Calculated properties

* TiV3F4 [Pm-3m, no. 221], nonmagnetic calculation: DFT-r2SCAN computed electronic band gap 0.00 eV
* LuSc2N3 [Immm, no. 71]: DFT-HSE06 computed electronic band gap 0.85 eV